LDA gives rock salt GaN with In on 41.7% of the cation sites (stress-free, one quasi-random Ga28In20N48 cell) (remark: the same calculation in HSE06 missed its lab check) a calculated band gap (counting any defect levels) of 0.98 eV.